With LAK ΔSCF on r2SCAN geometries, we obtain for an In atom (neighbours O at 2.08, 2.09, 2.14 and 2.19 Å; H at 1.83 Å; nearest metal In at 3.29 Å; 1.83 Å from the defect) at two interstitial H from a split H2 (charge 0; as one H on metal and a hydroxyl; the metals nearest to either H are In at 1.8 Å, Ga at 2.6 Å, In at 2.7 Å, In at 2.7 Å and In at 2.8 Å) in amorphous In-Ga oxide (In:Ga = 2:1) (remark: not checked against measurements; a learned potential made the glass) a core-level In 3d binding-energy shift (relative to its element's mean in the defect-free film) of -0.14 eV.

With HSE06 on r2SCAN geometries, we obtain for a Zn atom (bonded to 4 O; 3.31 Å from the defect) at an O vacancy holding one H (charge +1; as H on metal; the missing O was bonded to 1 In and 2 Zn; nearest metals Zn at 1.7 Å, Zn at 1.9 Å, In at 2.2 Å, Zn at 3.3 Å and Zn at 3.5 Å) in amorphous ternary oxide containing indium and zinc in a mole ratio of 1 to 1 (remark: such values missed their lab check; a learned potential made the glass) a quadrupole coupling C_Q of ⁶⁷Zn of 16.9 MHz.

Calculations on the gas-phase protolysis YCp3 + N2H4 → Y(NH2NH)Cp2 + CpH with ωB97X-D3(BJ) yield a Y-N distance (new bond in the first product) of 2.17 Å, a Y-N Mayer bond order (new bond in the first product) of 1.11, a Hirshfeld charge on the Y in the first product of 0.57 e, a H-C distance (new bond in the second product) of 1.11 Å and a H-C Mayer bond order (new bond in the second product) of 0.92.

Calculations on Zr(CH3O) on Al-terminated ZrAl3(110) with the ZrAl₃-type (D0₂₃) structure with rev-vdW-DF2 yield a net Bader charge on the adsorbate of 0.72 e, a work function change on adsorption (one adsorbate per 1.47 nm²) of -0.21 eV and a highest harmonic wavenumber of the adsorbate of 2978 cm-1.

With HSE06 on r2SCAN geometries, we obtain for a Ga atom (bonded to 4 O; 3.53 Å from the defect) at an O vacancy with one H 4.2 Å away (charge -1; as H on metal; the missing O was bonded to 1 In and 3 Zn; the metals nearest to the vacant site are Ga at 1.5 Å, In at 1.8 Å, Zn at 2.5 Å, Zn at 2.6 Å and Zn at 3.3 Å) in amorphous In-Ga-Zn oxide (In:Ga:Zn = 1:1:4) (remark: such values missed their lab check; a learned potential made the glass; metals trap two of the electrons, and in HSE06 such forms are almost never as stable as charge +1) a quadrupole coupling C_Q of ⁷¹Ga of -13.6 MHz.

With GGA-PBEsol, we obtain for polar orthorhombic (Pca21) HfO2 with Sr on 6.25% of the cation sites and Ta on 12.5% of the cation sites (unstressed, one Hf26Ta4Sr2O64 SQS, uniform polarization inversion, polar → tetragonal → reversed polar) (remark: the same calculation in r2SCAN+rVV10 missed its lab check; real films switch at far lower fields) an intrinsic coercive field from the path's steepest slope (forward) of 12.3 MV/cm and an intrinsic coercive field from the path's steepest slope (backward) of 15.6 MV/cm.

With DD-PBE0 on HSE06 geometries, we obtain for Ir on Al's site in wurtzite AlN (space group P63mc) (charge -2, spin 1, about C3v symmetry, nucleus: N with 4 Al at 1.87 to 1.92 Å, 3.44 Å from the atom with the most spin, mean of 6 alike) an isotropic ¹⁴N hyperfine coupling a of 0.82 MHz, an axial ¹⁴N hyperfine coupling b (A∥ = a + 2b) of 0.28 MHz, a quadrupole coupling eQVzz/h of ¹⁴N of -0.15 MHz and a net spin on the atom (in its Voronoi cell) of 0.010 electrons.

With HSE06 on r2SCAN geometries, we obtain for an In atom (bonded to 5 O; 3.53 Å from the defect) at an O vacancy holding one H (charge -1; as H on metal; the missing O was bonded to 1 In, 1 Ga and 1 Zn; nearest metals Ga at 1.8 Å, Zn at 2.5 Å, In at 2.6 Å, Zn at 3.0 Å and In at 3.5 Å) in amorphous In-Ga-Zn-O (In:Ga:Zn = 4:2:3) (remark: such values missed their lab check, which had only other elements; a learned potential made the glass; it may ionize in a larger cell; metals trap two of the electrons, and in HSE06 such forms are almost never as stable as charge +1) a quadrupole coupling C_Q of ¹¹⁵In of -192 MHz.

With TASK on r2SCAN geometries, we obtain for ZnSe (F-43m) at a substitutional Al doping level of 3.4×10²⁰ cm⁻³ (Zn-site dopant fraction x = 1.56%) (neutral dopants on a regular lattice, r2SCAN cell of the dopant-free crystal, SOC off) (remark: not checked against measurements) a dopant scattering potential for electrons (rms matrix element times cell volume, between states 0.48 Å⁻¹ apart and 0.94 eV from the band edge) of 79 eV Å³.

With HSE06 on r2SCAN geometries, we obtain for carbon interstitial at the extrinsic Frank partial in carbon (space group Fd-3m) (Burgers vector 1/3⟨111⟩, line along ⟨110⟩, fault plane (111), core structure: 5/7 ring, with every atom fourfold, one defect per 10.1 Å of line) (remark: the same calculation in r2SCAN missed its lab check in Si) a binding energy to the dislocation (positive if they attract, charge 0) of 7.96 eV, a binding energy to the dislocation (positive if they attract, charge +1) of 8.09 eV and a binding energy to the dislocation (positive if they attract, charge -1) of 8.64 eV.

Calculations on the reaction Hf(cyclo[CCHCHCHCH])(N(CH3)2)3* → Hf(N(CH3)2)3* + cyclo[CCHCHCHCH]* on Hf/N-terminated HfN(100) with RPBE//rev-vdW-DF2 (remark: this method puts whole depositions too far uphill; an adsorbate's ring lies on the surface, and has nearly left its metal) yield a reaction energy (each species adsorbed separately) of 0.53 eV.

Calculations on a Ga atom (with a share of the trapped electrons; neighbours O at 1.88, 1.90 and 1.93 Å; nearest metal Ga at 2.59 Å; 1.49 Å from the defect) at an O vacancy with one H 2.8 Å away (charge -1; as H on metal; the missing O was bonded to 2 Ga and 1 Zn; the metals nearest to the vacant site are Ga at 1.5 Å, Ga at 1.5 Å, Zn at 2.6 Å, Ga at 3.5 Å and Zn at 3.5 Å) in amorphous ternary oxide containing gallium and zinc in a mole ratio of 2 to 1 with r2SCAN ΔSCF (remark: not checked against measurements; a learned potential made the glass; metals trap two of the electrons; without the cell's charged background, about 0.2 eV higher per unit of positive charge) yield a core-level Ga 2p binding-energy shift (relative to its element's mean in the defect-free film) of -0.40 eV.

With r²SCAN, we obtain for the bound vacancy–boron pair in tungsten (space group Pm-3n) (minimum-energy V_W site, B neighbors: 8 W) a shortest B-W distance of 2.33 Å and a distance of B from the nearest ideal W site (a vacated one) of 0.93 Å.

Calculations on the TiB2(0001)/w-Zn0.67Mg0.33O(0001)/TiB2(0001) junction in short circuit with B termination of both electrodes (8 cation monolayers, alloy ordered with zigzag chains of the minor cation, misfit taken up by straining the AlB2-type TiB2, atomically abrupt interfaces, no domain walls) with r2SCAN+rVV10 (remark: not checked against measurements) yield a lower principal strain of the electrode to fit the film (positive if tensile) of -7.3 % and a higher principal strain of the electrode to fit the film (positive if tensile) of -7.2 %.

With LAK on r2SCAN geometries, we obtain for the F-43m phase of SiGe with Cd-for-Ge substitution at 6.25% of the Ge positions (doping level 1.5×10²¹ cm⁻³) (ordered alloy phase, periodic dopants in the neutral charge state, undoped r2SCAN lattice vectors, spin-orbit effects omitted) (remark: the same calculation in HSE06 missed its lab check) a calculated change in the band gap on doping (between the host-like band edges) of -0.366 eV.

With r²SCAN, we obtain for polar o-HfO2 with 6.25% of the cations replaced by Ca and 3.12% of the O sites left vacant as compensation ((111)-oriented film at -2% epitaxial strain, biaxial, one Hf30Ca2O62 special quasirandom structure, uniform switching through the t-phase) (remark: the same calculation in r2SCAN+rVV10 missed its lab check; the tetragonal structure is distorted; real films switch at far lower fields) an intrinsic coercive field from the path's steepest slope (forward) of 9.6 MV/cm and an intrinsic coercive field from the path's steepest slope (backward) of 14.7 MV/cm.

Calculations on gaseous GaCl3(py) (name: trichloro(pyridine)gallium) with binary-encounter-Bethe (BEB) theory on G0W0 levels//ωB97X-D3(BJ) (remark: not checked against measurements) yield an electron-impact ionization rate coefficient (Maxwellian electrons, kT = 2 eV) of 5.3e-16 m³/s, an electron-impact ionization rate coefficient (Maxwellian electrons, kT = 3 eV) of 4.8e-15 m³/s, an electron-impact ionization rate coefficient (Maxwellian electrons, kT = 5 eV) of 3.3e-14 m³/s and an electron-impact ionization rate coefficient (Maxwellian electrons, kT = 10 eV) of 1.8e-13 m³/s.

With r²SCAN, we obtain for interstitial nitrogen at the basal 30° Shockley partial with an carbon core in silicon carbide (space group P6_3mc) (4H polytype, Burgers vector 1/3⟨1-100⟩, line along ⟨11-20⟩, glide plane (0001), core structure: glide set, with its core atoms paired along the line, one defect per 12.3 Å of line) a distance from N to its nearest atom (at the core, charge +1) of 1.80 Å, a Löwdin charge of N (at the core, charge +1) of -0.90 e, a distance of its best site from the core's centre (charge +1) of 2.7 Å and an excess Voronoi volume of its best site in the clean core (charge +1) of 2.2 %.

With GGA-PBEsol, we obtain for indium atoms randomly occupying silicon lattice sites in cobalt disilicide (space group Fm-3m) (c = 12.1/100 per lattice site, or 18% relative to Si sites only) a root-mean-square displacement of the atoms from their lattice sites of 0.31 Å and a largest principal strain against the perfect crystal at equal volume (in any cell, uncertain by up to 2 points) of 1.5 %.

Calculations on 2H-WSe2 (P63/mmc) with Cl on 2.08% of the Se sites (6.7×10²⁰ cm⁻³) (bulk layered crystal, periodic array of neutral dopants, at the undoped r2SCAN+rVV10 lattice, no spin-orbit coupling) with HSE06 on r2SCAN+rVV10 geometries (remark: not checked against measurements) yield a band velocity relative to the undoped band's (corrected for the array's band folding, at the Fermi surface) of 0.94, a spectral weight kept by the unfolded band (at the Fermi surface) of 86 %, a share of the band on Cl (at the Fermi surface) of 2.0 % and a share of the band on the replaced atom before doping (at the Fermi surface) of 0.5 %.

With HSE06 on r2SCAN geometries, we obtain for an O atom (bonded to 1 In and 2 Zn; to 1 In and 3 Zn without the defect; 2.67 Å from the defect) at interstitial H (charge +1; as a hydroxyl; nearest metals Zn at 2.4 Å, Zn at 2.4 Å, Zn at 2.5 Å, Zn at 2.5 Å and In at 3.0 Å) in amorphous ternary oxide containing indium and zinc in a mole ratio of 1 to 3 (remark: such values missed their lab check; a learned potential made the glass; includes a lasting rearrangement of the glass; the sign means little, as η is near 1) a quadrupole coupling C_Q of ¹⁷O of -3.71 MHz.

With rev-vdW-DF2 with HSE06 band edges, we obtain for a Pt_i center in galena (lead sulfide) (space group Fm-3m) (using elemental reference phases for the atomic chemical potentials) (remark: a lower state may be missing; not checked against measurements) a formation energy with Fermi level in mid gap of 1.35 eV and a most stable charge with Fermi level in mid gap of 0.00 e.

With harmonic transition-state theory on RPBE//rev-vdW-DF2, we obtain for the SiH3CH3* → SiH2CH3* + H* step on Si-terminated Mo3Si(110) at a PF3 precoverage of 3.7 nm⁻² (periodic surface cell of 1.35 square nanometres) (remark: the layer rearranges into a higher form than its reference, and a lower one may exist; the saddle has no imaginary mode on a rigid slab) a log10 of the backward rate constant in s⁻¹ (300 °C, per site at unit coverages) of 10.6.

Calculations on an N vacancy near the pseudomorphic Al0.5Ga0.5N/GaN(0001) interface (6.1 Å into the Al0.5Ga0.5N from interface 1, the Ga-face (0001) of GaN against Al0.5Ga0.5N, site bonded to 2 Al + 2 Ga) with HSE (remark: one site in one model) yield a net spin moment (charge state +3) of 0.00 μB and a shortest distance across the vacancy, Ga-Ga (charge state +3) of 3.97 Å.